Simulation summary

crystal	system	theory	remark	initial-state chemical shift of the Ga 1s binding energy from its mean in the defect-free film [eV]	Ga 1s binding energy shift in the initial-state approximation, relative to the same atom without the defect [eV]
amorphous InGaZnO4 of low density (4.75 g/cm³)	Ga atom (bonded to 4 O; to 5 O without the defect; 2.58 Å from the defect) at interstitial H (charge +1; as a hydroxyl; nearest metals Ga at 2.3 Å, Ga at 2.6 Å, In at 2.7 Å, Ga at 2.9 Å and Ga at 3.1 Å)	r2SCAN meta-GGA	not checked against measurements; a learned potential made the glass; includes a lasting rearrangement of the glass; without the cell's charged background, about 0.2 eV higher per unit of positive charge; with the core hole its sign may differ	0.04	0.37